Simulation summary

anatase-type TiO2 doped with 2 Ti-site Sc and 2 O-site Cl per 8 formula units, lowest in energy of the arrangements tried, relaxed to σij = 0, P1 space group, ideal anatase frame with a ≤ b, one domain, fixed-strain response at 0 K by r²SCAN+rVV10 with PBEsol's Born charges and ε∞ (remark: this method missed its lab check) => orientationally averaged static dielectric constant 27.5, static relative permittivity along the a axis 35.5, static dielectric constant along b 37.0, static dielectric constant along c 10.0
wurtzite AlN with Fe on 16.7% of the cation sites, stress-free, one quasi-random Al40Fe8N48 cell by LDA (remark: not checked against measurements; an electronic state is unsure) => lattice constant a 3.102 Å, lattice parameter c 4.963 Å
an O vacancy near the interface of monoclinic HfO2(001) on amorphous SiO2, 0.6 Å into the amorphous SiO2 from interface 1, total charge 0, reaction: the O vacancy + H2 → 2 H on its cations by r²SCAN (remark: one path at one site in one model; a lower spin state wasn't relaxed; not checked against measurements) => Ea (forward) 0.33 eV, reverse energy barrier 1.82 eV
β-Ga2O3(010) slab with a fluorinated surface holding 11.6 F per nm², ligand transfer F* + SnCl4 → Cl* + SnFCl3, which hands Cl to a top Ga atom (originally bonded to 3 F and 2 O), surface area of 1.37 nm² per cell by transition-state theory on ωB97M-V//r²SCAN+rVV10 (remark: r2SCAN+rVV10 missed its lab check on barriers; a higher saddle may lie on the way; a lower path may exist; the barrier may be largely the molecule's release from another site; the products lie above the transition state; the surface is metastable, as it has a lower form) => log10 of the rate constant (s⁻¹) from the adsorbed state at 150 °C 5.5, log10 of the rate constant (s⁻¹) from the adsorbed state at 250 °C 6.9, log10 of the rate constant (s⁻¹) from the adsorbed state at 350 °C 7.8
gaseous Ti(vinyl)4, name: tetravinyltitanium by ωB97X-D3(BJ) => Ti Hirshfeld charge 0.48 e, least positive Hirshfeld charge on one vinyl ligand -0.17 e, most positive Hirshfeld charge on one vinyl ligand -0.11 e
the reaction Rh(CH2CHCH2)* + H* → Rh* + CH3CHCH2* on Rh(211) by rev-vdW-DF2 => Rh-C separation at the saddle point for the dissociating bond 3.08 Å, C–H distance in the transition state, forming bond 1.40 Å, imaginary frequency of the transition state (magnitude, rigid slab) 557 cm-1, net Bader charge of the adsorbate at the transition state -0.07 e, ZPE difference between transition state and initial state 0.01 eV
EtOH adsorbed on Si(100)-(2×1), with one F on each dimer atom, molecular adsorption, coverage 0.85 nm⁻² by r²SCAN+rVV10 (remark: not checked against measurements) => ΔE_ads (negative means binding) -0.64 eV
gaseous Ir(allyl)(CO), name: (allyl)(carbonyl)iridium by B2GP-PLYP-D3(BJ)//ωB97X-D3(BJ) (remark: not checked against measurements) => vertical ionization energy 7.80 eV, adiabatic ionisation energy 7.65 eV, VEA 1.05 eV, adiabatic electron affinity EA_ad 1.25 eV, anion VDE 1.38 eV
Br-substituted hydroxylated α-Al2O3(0001), initially 15.3 bridging OH per nm², with 5.1 per nm² of them replaced by Br, reaction OH(surface) + HBr(g) → Br(surface) + H2O(g), surface area of 1.37 nm² per cell by rev-vdW-DF2//r²SCAN+rVV10 (remark: not checked against measurements; a rebuilt layer, which a real surface needn't reach) => mean ΔE_rxn from zero up to this coverage 0.36 eV, incremental reaction energy, averaged from 0.7 per nm² up to this coverage 0.37 eV
ferroelectric orthorhombic HfO2, palladium interstitial defect, most stable configuration on the diffusion path by HSE (remark: not checked against measurements) => lowest principal value of the force dipole tensor at defect charge q = 0 (positive when it dilates the crystal) 12.6 eV, middle principal value of the elastic dipole tensor Pij at q = 0 (positive = expands the crystal) 21.3 eV, P1 in the 0 charge state (elastic dipole principal values ordered P1 ≥ P2 ≥ P3, positive for dilatation of the crystal) 30.4 eV
the reaction CCCC* → 2 C2* on Ru(10-15) by harmonic transition-state theory on r²SCAN+rVV10//rev-vdW-DF2 (remark: the same calculation in rev-vdW-DF2 missed its lab check on barriers) => decadic logarithm of the forward rate coefficient in s⁻¹ at 200 °C 8.4, decadic logarithm of the forward rate coefficient in s⁻¹ at 300 °C 9.3, decadic logarithm of the forward rate coefficient in s⁻¹ at 400 °C 9.9, log10 of the reverse rate coefficient in s⁻¹ per surface site at 300 °C, for unit coverages of the reacting species -3.0
the reaction BHCl2* → BCl2* + H* on Mo(321) by rev-vdW-DF2 (remark: a reactant or product has no intact minimum) => B-H separation at the saddle point for the dissociating bond 1.84 Å, imaginary frequency of the transition state (magnitude, rigid slab) 854 cm-1, net Bader charge of the adsorbate at the transition state -0.93 e, ZPE difference between transition state and initial state -0.10 eV
a-SiO2 in the dried state (surface concentration of free OH: 1.4/nm²) with Si sites that are strained and exposed, reaction SiH4 → SiH3* + H* (opening one of the surface's Si-O bonds), 1.45 nm² slab cell, gas phase at 10 Pa by transition-state theory on r²SCAN+rVV10 (remark: this method missed its lab check on sticking probabilities; one patch of a glass that a learned potential made; the product can fall back, so it assumes a further step that takes 1 s; the slab has a lower form) => log10 of the net rate per site in s⁻¹ at 150 °C, ignoring competing reactions -0.2, log10 of the net rate per site in s⁻¹ at 250 °C, ignoring competing reactions 0.1, log10 of the net rate per site in s⁻¹ at 350 °C, ignoring competing reactions -0.6, log10 of the net rate per site in s⁻¹ at 450 °C, ignoring competing reactions -2.1
S-atom loss on electron ionization of gaseous WSCl (products: WCl⁺ + S + 2 e⁻) by PBE0-D3(BJ)//ωB97X-D3(BJ) (remark: not checked against measurements) => thermochemical onset at 0 K 13.45 eV
electron-induced cleavage of a free P(SiH3)2 molecule into neutral P(SiH3), the SiH3⁺ fragment ion and 2 outgoing electrons by PBE0-D3(BJ)//ωB97X-D3(BJ) (remark: not checked against measurements) => thermochemical onset at 0 K 11.12 eV
Hf0.5Zr0.5O2, tetragonal, S.G. P42/nmc, cation sites 6.25% In and 6.25% Ta, fully relaxed Hf14Zr14In2Ta2O64 supercell, one special quasi-random structure by r²SCAN+rVV10 (remark: not checked against measurements) => average high-frequency dielectric constant ε∞ 4.94
MoNI3 adsorbed on Mo/N-terminated β-Mo2N(001) by r²SCAN+rVV10//rev-vdW-DF2 (remark: the same calculation in rev-vdW-DF2 missed its lab check; the program warned about an electronic state; some starts fell apart, so it may be short-lived) => energy of formation from Mo(s), HI(g), NH3(g) and H2(g) -6.29 eV
Ba5Ga5Pb [P-6m2], r2SCAN structure by HSE => areal ballistic conductance for transport normal to the (0001) plane 0.155 ×10¹⁵ S/m², areal ballistic conductance for transport normal to the (10-10) plane 0.196 ×10¹⁵ S/m², areal ballistic conductance for transport normal to the (11-20) plane 0.208 ×10¹⁵ S/m², areal ballistic conductance for transport normal to the (10-11) plane 0.205 ×10¹⁵ S/m²
B2 RhSc [Pm-3m, No. 221], at the r2SCAN equilibrium geometry by PBEsol + Boltzmann transport with a constant relaxation time (remark: the same calculation in r2SCAN missed its lab check on Hall coefficients for a constant mean free path) => ordinary RH (295 K, B → 0) 3.97 ×10⁻¹⁰ m³/C
gaseous ZnH, name: zinc monohydride by r²SCAN-D4//ωB97X-D3(BJ) (remark: not checked against measurements) => vertical ionization energy 8.15 eV, adiabatic ionisation energy 8.11 eV, VEA 0.64 eV, adiabatic electron affinity EA_ad 0.74 eV, anion VDE 0.83 eV
amorphous WO3 with 4.1 OH per nm² (a model of tungsten's native oxide) versus amorphous SiO2 with 4.1 OH per nm², initial uptake of bis(cyclopentadienyl)dihydridomolybdenum with no inhibitor, precursor at 10 Pa by transition-state theory on rev-vdW-DF2//r²SCAN+rVV10 (no better than guessing on published processes) (remark: this method missed its lab check on sticking probabilities; first steps on ideal surfaces, not a film's selectivity; one patch of a glass that a learned potential made; the slab has a lower form; this approach missed its lab check on selectivity; uptake on SiO2 may be too high) => log10 of the uptake rate ratio, surface-oxidized W versus SiO2, 350 °C 2.0
the reaction tmeda* → CH3N(CH3)CH2CHN(CH3)CH3* + H* on Al/Ni-terminated NiAl(110), tmeda: tetramethylethylenediamine by harmonic transition-state theory on RPBE//rev-vdW-DF2 => log10 of the reverse rate coefficient in s⁻¹ per surface site at 300 °C, for unit coverages of the reacting species 6.0, base-10 logarithm of the reactive sticking coefficient at 300 °C -18.3
ZnGaInO4 [P2/m, No. 10], aluminum–vacancy defect pair (Al_Ga–V_Ga), Ga and Zn ordered in rows, charge -2, spin 1/2, about Cs symmetry, nucleus: Al with 5 O at 1.81 to 1.91 Å, part of the defect, 1.83 Å from the atom with the most spin by r²SCAN on HSE06 geometries (remark: the sign means little, as η is near 1) => ²⁷Al CQ 5.40 MHz
gaseous Ga(iPr)3, name: triisopropylgallium by B2GP-PLYP-D3(BJ)//ωB97X-D3(BJ) (remark: not checked against measurements) => adiabatic ionisation energy 7.41 eV, adiabatic electron affinity EA_ad 0.11 eV, anion VDE 0.80 eV